Computed values

Ru(0001) (clean surface), bis(ethylcyclopentadienyl)ruthenium adsorbed on a full inhibitor layer of (tert-butyl)(dimethylamino)dimethylsilane (bound by SiMe2(tBu)(NMe2) → SiC8H20N* + ½ H2; 1.9 per nm²), 1.57 nm² periodic slab model
functional: r2SCAN+rVV10
closest H···H contact between the adsorbed molecule and the inhibitor layer: 2.04 Å
elevation of the precursor's Ru above the highest non-hydrogen atom of the undisturbed layer: 1.0 Å
net Bader charge on the adsorbed molecule: 0.00 e

W(110) (clean surface), tetrakis(dimethylamido)molybdenum adsorbed on a full inhibitor layer of butanethiol (bound by BuSH → C4H9S* + ½ H2; 6.1 per nm²), 1.48 nm² periodic slab model
functional: r2SCAN+rVV10
closest H···H contact between the adsorbed molecule and the inhibitor layer: 2.27 Å
elevation of the precursor's Mo above the highest non-hydrogen atom of the undisturbed layer: 4.4 Å
net Bader charge on the adsorbed molecule: 0.03 e

Cu(111) (clean surface), (benzene)(1,3-cyclohexadiene)ruthenium adsorbed on a full inhibitor layer of aniline (bound by aniline → C6H6N* + ½ H2; 5.4 per nm²), 1.48 nm² periodic slab model
functional: r2SCAN+rVV10
closest H···H contact between the adsorbed molecule and the inhibitor layer: 2.24 Å
elevation of the precursor's Ru above the highest non-hydrogen atom of the undisturbed layer: 3.9 Å
net Bader charge on the adsorbed molecule: 0.00 e